Calculations on Bi₂FeGaO₆ (P1, no. 1) (temperature: 300) with Boltzmann equation in r2SCAN+U yield a mean fractional phonon linewidth ⟨Γ/ω⟩ at room temperature from r²SCAN+U of 10.0 %. With Boltzmann equation in r2SCAN+U, we obtain for Cu₃MgFe₂O₈ (C2/m, no. 12) (temperature: 300) a mean fractional phonon linewidth ⟨Γ/ω⟩ at room temperature from r²SCAN+U of 1.2 % and a proportion of κ_lat due to intermode phonon tunnelling at room temperature (Boltzmann transport, r²SCAN+U) of 2.39 %. Calculations on TiV2O4 (Cmmm) (temperature: 300) with Boltzmann equation in r2SCAN+U yield a mean fractional phonon linewidth ⟨Γ/ω⟩ at room temperature from r²SCAN+U of 3.4 % and a proportion of κ_lat due to intermode phonon tunnelling at room temperature (Boltzmann transport, r²SCAN+U) of 2.00 %. Calculations on CaCu₂V₂O₈ (P1̄, no. 2) (temperature: 300) with Boltzmann equation in r2SCAN+U yield a mean fractional phonon linewidth ⟨Γ/ω⟩ at room temperature from r²SCAN+U of 5.4 % and a proportion of κ_lat due to intermode phonon tunnelling at room temperature (Boltzmann transport, r²SCAN+U) of 30.00 %. Calculations on yttrium francisite (YCu₃O₂(SeO₃)₂Cl) with Boltzmann equation in r2SCAN+U yield a mean fractional phonon linewidth ⟨Γ/ω⟩ at room temperature from r²SCAN+U of 9.4 %. Calculations on LaMoO₃ (Pnma, no. 62) (temperature: 300) with Boltzmann equation in r2SCAN+U yield a mean fractional phonon linewidth ⟨Γ/ω⟩ at room temperature from r²SCAN+U of 2.2 %. Calculations on Mn₇F₁₆ (R3̄, no. 148) with Boltzmann equation in r2SCAN+U yield a mean fractional phonon linewidth ⟨Γ/ω⟩ at room temperature from r²SCAN+U of 11.4 %.